Relaxed structures from a DFT study of C2H6 adsorbed on bare hexagonal La2O3(0001)

They can include metastable forms and reference structures, such as a clean host or a free molecule. Learned potentials proposed many of the starting structures, and made any amorphous part.

A slab (C2H6La36O54), relaxed in r2SCAN+rVV10 with the first 45 atoms held:
98
Lattice="11.7859 0 0 -5.893 10.2069 0 0 0 31" pbc="T T F"
O 1.963 1.134 5
O 5.891 1.134 5
O 9.82 1.134 5
O -0.001 4.536 5
O 3.927 4.536 5
O 7.856 4.536 5
O -1.966 7.938 5
O 1.963 7.938 5
O 5.891 7.938 5
La -0.001 2.267 5.603
La 3.928 2.267 5.603
La 7.856 2.267 5.603
La -1.965 5.67 5.603
La 1.963 5.67 5.603
La 5.892 5.67 5.603
La -3.93 9.072 5.603
La -0.001 9.072 5.603
La 3.928 9.072 5.603
O 3.926 0 7.106
O 7.855 0 7.106
O 11.784 0 7.106
O 1.962 3.402 7.106
O 5.891 3.402 7.106
O 9.819 3.402 7.106
O -0.002 6.805 7.106
O 3.926 6.805 7.106
O 7.855 6.805 7.106
La 1.96 1.131 8.585
La 5.888 1.131 8.585
La 9.817 1.131 8.585
La -0.005 4.533 8.585
La 3.924 4.533 8.585
La 7.853 4.533 8.585
La -1.969 7.936 8.585
La 1.96 7.936 8.585
La 5.888 7.936 8.585
O -0.004 2.265 9.241
O 3.924 2.265 9.241
O 7.853 2.265 9.241
O -1.968 5.668 9.241
O 1.96 5.668 9.241
O 5.889 5.668 9.241
O -3.933 9.07 9.241
O -0.004 9.07 9.241
O 3.924 9.07 9.241
O 1.961 1.131 11.028
O 5.888 1.132 11.027
O 9.817 1.131 11.025
O -0.005 4.534 11.025
O 3.924 4.532 11.03
O 7.855 4.533 11.018
O -1.969 7.936 11.027
O 1.96 7.936 11.028
O 5.889 7.937 11.031
La -0.004 2.265 11.684
La 3.924 2.263 11.686
La 7.853 2.268 11.681
La -1.971 5.667 11.681
La 1.957 5.667 11.68
La 5.894 5.665 11.679
La -3.931 9.072 11.686
La -0.006 9.071 11.683
La 3.924 9.072 11.681
O 7.852 -0.001 13.165
O 11.775 0.003 13.161
O 1.95 3.404 13.16
O 5.905 3.406 13.155
O 9.813 3.401 13.162
O -0.005 6.802 13.165
O 3.923 6.802 13.168
O 7.856 6.787 13.155
O -1.964 10.2 13.158
La 1.957 1.133 14.679
La 5.894 1.132 14.661
La 9.817 1.131 14.664
La -0.004 4.535 14.664
La 3.925 4.543 14.652
La 7.853 4.533 14.665
La -1.967 7.932 14.661
La 1.959 7.936 14.666
La 5.881 7.932 14.653
O 3.932 2.278 15.24
O -3.939 9.058 15.244
O -0.007 2.267 15.266
O 7.853 2.264 15.272
O -1.968 5.668 15.271
O 1.96 5.668 15.273
O 5.888 5.669 15.269
O -0.005 9.07 15.269
O 3.924 9.07 15.271
H -1.884 10.174 17.19
H 1.524 0.367 17.474
H 2.413 1.917 17.462
C 2.263 0.977 18.003
C 3.576 0.226 18.16
H 4.316 0.824 18.695
H -2.456 9.501 18.711
H 1.826 1.236 18.968

A slab (C2H6La36O54), relaxed in r2SCAN+rVV10 with the first 45 atoms held:
98
Lattice="11.7859 0 0 -5.893 10.2069 0 0 0 31" pbc="T T F"
O 1.963 1.134 5
O 5.891 1.134 5
O 9.82 1.134 5
O -0.001 4.536 5
O 3.927 4.536 5
O 7.856 4.536 5
O -1.966 7.938 5
O 1.963 7.938 5
O 5.891 7.938 5
La -0.001 2.267 5.603
La 3.928 2.267 5.603
La 7.856 2.267 5.603
La -1.965 5.67 5.603
La 1.963 5.67 5.603
La 5.892 5.67 5.603
La -3.93 9.072 5.603
La -0.001 9.072 5.603
La 3.928 9.072 5.603
O 3.926 0 7.106
O 7.855 0 7.106
O 11.784 0 7.106
O 1.962 3.402 7.106
O 5.891 3.402 7.106
O 9.819 3.402 7.106
O -0.002 6.805 7.106
O 3.926 6.805 7.106
O 7.855 6.805 7.106
La 1.96 1.131 8.585
La 5.888 1.131 8.585
La 9.817 1.131 8.585
La -0.005 4.533 8.585
La 3.924 4.533 8.585
La 7.853 4.533 8.585
La -1.969 7.936 8.585
La 1.96 7.936 8.585
La 5.888 7.936 8.585
O -0.004 2.265 9.241
O 3.924 2.265 9.241
O 7.853 2.265 9.241
O -1.968 5.668 9.241
O 1.96 5.668 9.241
O 5.889 5.668 9.241
O -3.933 9.07 9.241
O -0.004 9.07 9.241
O 3.924 9.07 9.241
O 1.96 1.132 11.027
O 5.889 1.131 11.026
O 9.818 1.132 11.027
O -0.004 4.534 11.028
O 3.925 4.534 11.027
O 7.854 4.535 11.027
O -1.968 7.936 11.027
O 1.96 7.936 11.028
O 5.889 7.936 11.019
La -0.004 2.266 11.685
La 3.924 2.266 11.681
La 7.854 2.266 11.68
La -1.967 5.668 11.685
La 1.959 5.667 11.685
La 5.889 5.671 11.68
La -3.935 9.069 11.681
La -0.004 9.07 11.681
La 3.928 9.069 11.681
O 3.925 -0.001 13.165
O 7.853 0 13.166
O 1.966 3.397 13.158
O 5.89 3.398 13.164
O 9.813 3.398 13.159
O -0.004 6.806 13.161
O 3.933 6.807 13.155
O 7.845 6.808 13.157
O 5.889 10.194 13.155
La 1.966 1.13 14.656
La 5.89 1.131 14.666
La 9.813 1.13 14.657
La -0.006 4.534 14.678
La 3.93 4.532 14.656
La 7.849 4.532 14.656
La -1.968 7.94 14.66
La 1.961 7.94 14.657
La 5.89 7.937 14.664
O -0.004 2.259 15.252
O 3.925 2.266 15.27
O 7.854 2.267 15.271
O -1.978 5.671 15.252
O 1.97 5.672 15.253
O 5.889 5.667 15.265
O -3.931 9.072 15.267
O -0.003 9.07 15.268
O 3.924 9.071 15.265
H 0.843 4.754 17.414
H -0.91 4.405 17.467
H 0.403 2.3 17.887
C 0.016 4.42 18.051
C 0.307 3.059 18.666
H -0.114 5.192 18.813
H 1.233 3.075 19.243
H -0.495 2.749 19.337

A slab (C2H6La36O54), relaxed in r2SCAN+rVV10 with the first 45 atoms held:
98
Lattice="11.7859 0 0 -5.893 10.2069 0 0 0 31" pbc="T T F"
O 1.963 1.134 5
O 5.891 1.134 5
O 9.82 1.134 5
O -0.001 4.536 5
O 3.927 4.536 5
O 7.856 4.536 5
O -1.966 7.938 5
O 1.963 7.938 5
O 5.891 7.938 5
La -0.001 2.267 5.603
La 3.928 2.267 5.603
La 7.856 2.267 5.603
La -1.965 5.67 5.603
La 1.963 5.67 5.603
La 5.892 5.67 5.603
La -3.93 9.072 5.603
La -0.001 9.072 5.603
La 3.928 9.072 5.603
O 3.926 0 7.106
O 7.855 0 7.106
O 11.784 0 7.106
O 1.962 3.402 7.106
O 5.891 3.402 7.106
O 9.819 3.402 7.106
O -0.002 6.805 7.106
O 3.926 6.805 7.106
O 7.855 6.805 7.106
La 1.96 1.131 8.585
La 5.888 1.131 8.585
La 9.817 1.131 8.585
La -0.005 4.533 8.585
La 3.924 4.533 8.585
La 7.853 4.533 8.585
La -1.969 7.936 8.585
La 1.96 7.936 8.585
La 5.888 7.936 8.585
O -0.004 2.265 9.241
O 3.924 2.265 9.241
O 7.853 2.265 9.241
O -1.968 5.668 9.241
O 1.96 5.668 9.241
O 5.889 5.668 9.241
O -3.933 9.07 9.241
O -0.004 9.07 9.241
O 3.924 9.07 9.241
O 1.957 1.131 11.027
O 5.886 1.131 11.028
O 9.816 1.131 11.028
O -0.006 4.532 11.029
O 3.923 4.532 11.027
O 7.851 4.533 11.02
O -1.97 7.936 11.028
O 1.959 7.936 11.027
O 5.887 7.935 11.027
La -0.006 2.264 11.686
La 3.921 2.264 11.685
La 7.851 2.268 11.681
La -1.973 5.666 11.681
La 1.959 5.667 11.681
La 5.889 5.665 11.681
La -3.935 9.07 11.685
La -0.006 9.07 11.682
La 3.923 9.069 11.681
O 1.962 3.402 13.161
O 5.893 3.401 13.158
O 9.803 3.405 13.156
O -0.005 6.801 13.166
O 3.92 6.801 13.165
O 7.851 6.791 13.157
O -1.969 10.202 13.163
O 1.958 10.2 13.166
O 5.884 10.197 13.16
La 1.955 1.129 14.68
La 5.887 1.128 14.66
La 9.809 1.127 14.66
La -0.008 4.536 14.659
La 3.921 4.535 14.659
La 7.85 4.531 14.664
La -1.97 7.932 14.659
La 1.956 7.934 14.668
La 5.881 7.931 14.658
O -0.017 2.269 15.246
O 3.928 2.268 15.262
O 7.849 2.262 15.268
O -1.971 5.667 15.268
O 1.957 5.665 15.272
O 5.884 5.665 15.266
O -3.937 9.057 15.258
O -0.008 9.068 15.271
O 3.921 9.068 15.272
H 1.509 0.33 17.409
H 2.379 1.89 17.433
C 1.775 1.194 18.027
H 0.849 1.707 18.287
H 3.477 0.232 18.971
C 2.554 0.74 19.254
H 1.969 0.047 19.86
H 2.824 1.587 19.887
